DFT results

We ran HSE06 on Hf2Pd3In (space group P-3m1) and found that its mean density of states in a window of roughly ±0.4 eV centred on EF is 0.464 states/eV per atom.
We ran GFN1-xTB (tight binding) on WMo2SnS8 (space group P3m1) (remark: doubtful: it relaxed to a cell whose proportions differ from the given one's by over 8%) and found that its mean density of states in a window of roughly ±0.4 eV centred on EF is 0.039 states/eV per atom.